Calculated properties

* (101) tetragonal Li4Hg2O3 surface in P4/mmm: r2SCAN ionization potential 4.86 eV
* (100) tetragonal silica surface in I-42d: r2SCAN ionization potential 8.66 eV [experiment: SiO2 (amorphous): ionisation energy = 9.4 eV]
* Na2Se2O7 in P-1, (010) surface: r2SCAN ionization potential 7.98 eV
* (001) monoclinic TaOI2Br surface in C2/m: r2SCAN+rVV10 ionization potential 6.00 eV
* (110) tetragonal In2SnTe surface in I-42d: r2SCAN+rVV10 ionization potential 4.67 eV
* NaBaCr2F9 in P21/c, (011) surface: r2SCAN+U ionization potential 5.76 eV
* MgTe in P-3m1, (01-14) surface: r2SCAN+rVV10 ionization potential 3.97 eV
* (110) chalcopyrite copper aluminum ditelluride surface: r2SCAN ionization potential 5.16 eV
* Be4SiN4 in Pmma, (011) surface: r2SCAN ionization potential 4.36 eV
* (001) orthorhombic NaAgMoO4 surface in Imma: r2SCAN ionization potential 6.06 eV
* (0001) rhombohedral Mg2Ti3O8 surface in R-3m: r2SCAN ionization potential 5.77 eV
* (010) orthorhombic WMoS4 surface in Pmm2: r2SCAN+rVV10 ionization potential 5.83 eV
* (010) monoclinic Hg3Cd4Te6I2 surface in Cm: r2SCAN ionization potential 5.48 eV
* (10-10) hexagonal FeInO3 surface: r2SCAN+U ionization potential 5.79 eV
* (001) triclinic LiFeCr4S8 surface in P-1: r2SCAN ionization potential 4.54 eV
* ZnAlSbSe in Pca21, (010) surface: r2SCAN+rVV10 ionization potential 5.17 eV
* (100) cubic boron sulfide surface in I2_13: r2SCAN ionization potential 6.13 eV
* (210) cubic NaFeAlH6 surface in F-43m, without spin polarization: r2SCAN ionization potential 3.56 eV
* CrMoO3 in R-3, (01-12) surface: r2SCAN+U ionization potential 4.91 eV
* (11-1) triclinic Cs5Ge2TeS6 surface in P-1: r2SCAN ionization potential 3.35 eV
* (11-20) LiNbO3-type nickel(II) titanate surface: r2SCAN+U ionization potential 6.80 eV
* (001) tetragonal strontium peroxide surface in I4/mmm: r2SCAN ionization potential 5.07 eV
* Ca2MgS3 in C2/m, (10-1) surface: r2SCAN ionization potential 5.22 eV
* (001) triclinic C21N surface in P-1: r2SCAN+rVV10 ionization potential 3.77 eV
* (110) tetragonal Cs2BaSnTe4 surface in I-42m: r2SCAN+rVV10 ionization potential 3.51 eV
* (111) cubic zinc thiogallate surface in Fd-3m: PBEsol ionization potential 5.71 eV
* InSnTe in R-3m, (0001) surface: r2SCAN+rVV10 ionization potential 4.92 eV
* (110) tetragonal BaCdOS surface in I-4m2: r2SCAN ionization potential 4.67 eV
* (0001) rhombohedral Ir2Si3Te3 surface in R-3: r2SCAN+D4 ionization potential 4.97 eV
* (10-10) wurtzite manganese(II) oxide surface in P6_3mc: r2SCAN+U ionization potential 4.11 eV
* chalcopyrite BeSiN2 in I-42d, (110) surface: r2SCAN ionization potential 6.37 eV
* (111) cubic CsInCl3 surface in Fm-3m: r2SCAN ionization potential 5.06 eV